Calculated properties

formula; symmetry; case; functional; remark; result; experiment
potassium dithiomolybdate; C2/c, No. 15; -; HSE06; -; "theoretical widest gap near the Fermi level 3.097 eV; theoretical gap between filled and empty levels 3.097 eV"; -
RbNaMg2Bi2; P4mm; neutral Mg vacancy, 24-atom cell; r2SCAN+D3(BJ)-ATM; doubtful: the moment doesn't fit the electron count, so bands are partly filled on this k-mesh; "theoretical widest gap near the Fermi level 0.435 eV; theoretical gap between filled and empty levels 0.000 eV"; -
silica; P2_12_12_1, No. 19; platinum incorporated on the silicon sublattice (site 1 of 2), 12.5% Pt; TPSS; -; "theoretical widest gap near the Fermi level 3.129 eV; theoretical gap between filled and empty levels 0.473 eV"; undoped SiO2 (phase not stated): band gap = 9.0 eV (300 K)
BaCuSi2P3; P2_1/m, No. 11; aluminum incorporated on the silicon sublattice, 1 in 8; HSE06; -; "theoretical widest gap near the Fermi level 0.783 eV; theoretical gap between filled and empty levels 0.000 eV"; -
BaZnO2; Cmcm; -; HSE06; -; "theoretical widest gap near the Fermi level 3.857 eV; theoretical gap between filled and empty levels 3.857 eV"; -
BaSrSiO4; P2_1/m, No. 11; neutral strontium self-interstitial, 56-atom cell; PBEsol; -; "theoretical widest gap near the Fermi level 4.528 eV; theoretical gap between filled and empty levels 0.043 eV"; -
Zn2SSe; Cm; neutral Se vacancy (site 1 of 3), 36-atom cell; HISS; -; "theoretical widest gap near the Fermi level 2.517 eV; theoretical gap between filled and empty levels 2.517 eV"; -
K4ThO4; C2/m, No. 12; neutral potassium vacancy (5-fold site), 27-atom cell; DD-RSH-CAM; -; "theoretical widest gap near the Fermi level 2.289 eV; theoretical gap between filled and empty levels 1.023 eV; net spin moment of the cell 1 μB; largest spin moment on one atom 0.319 μB"; -
Cu2ZrSSeTe; P-1, No. 2; neutral selenium antisite on the copper site (next to 1 Cu, 2 S, 2 Se and 2 Zr), 24-atom cell; TM; doubtful: the moment doesn't fit the electron count, so bands are partly filled on this k-mesh; "theoretical widest gap near the Fermi level 0.446 eV; theoretical gap between filled and empty levels 0.000 eV"; -
H2CuSeO5; P-1; neutral O vacancy (site 5 of 5), 36-atom cell; HSE06; doubtful; theoretical widest gap near the Fermi level 2.969 eV; -
Ga3Al2N2As3; Cm, No. 8; neutral arsenic self-interstitial, 40-atom cell; HSE06; -; "theoretical widest gap near the Fermi level 0.401 eV; theoretical gap between filled and empty levels 0.401 eV; net spin moment of the cell 1 μB; largest spin moment on one atom 0.132 μB"; -
barium uranate; Pbcm, No. 57; neutral oxygen vacancy (site 2 of 3), 24-atom cell; HSE06; doubtful; theoretical widest gap near the Fermi level 1.540 eV; -